Calculated properties

HSE06 hybrid DFT run on monoclinic hafnium dioxide, Hf-site Na (Na(Hf)), charge -2, spin 1/2, about C1 symmetry, nucleus: Hf with 7 O at 1.94 to 2.28 Å, 2.1 Å from the atom with the most spin (remark: this charge is never the stable one; the isotropic part lacks core polarization) finished: isotropic ¹⁷⁷Hf hyperfine coupling a = -20.9 MHz, axial ¹⁷⁷Hf hyperfine coupling b (A∥ = a + 2b) = 1.44 MHz